Simulation summary

1. Ba2AlBiO6 (space group I4/mmm, tetragonal), constrained to the Sr2AlBiO6 lattice: B3PW91 calculated minimum direct band gap 2.286 eV
2. ordered Hf0.5Zr0.5B2 (space group P6/mmm, hexagonal), -3% (10-10) biaxial strain: r2SCAN density of states within about 0.2 eV of the Fermi energy 0.096 states/eV per atom, elastic strain energy 37.62 meV per atom, half-trace of the in-plane stress tensor (compression negative) -21.04 GPa